DFT results

At the r2SCAN+rVV10 level, the etch step *Ga + *OH + HCl(g) → *Ga-Cl + H2O(g) (HCl turning OH into H2O; once the site has reacted with 1 HCl) on adsorbate-free β-Ga2O3(010) (1.37 nm² cell) (remark: the surface is metastable, as it has a lower form) shows an equilibrium length of the product's new Ga-Cl bond of 2.31 Å.